First-principles data

formula; space group; theory; remark; formation energy from the elements [eV/atom]
AlNbC2; #187; MACE-MPA-0 (machine-learned potential); -; -0.03
Ba2NiSe3O9; P-1; PBE+U; -; -2.00
SrMn2O4; C2/c; PBE; -; -2.05
PbSi2; #156; MS2; doubtful: it includes the strain energy of another functional's geometry; 0.33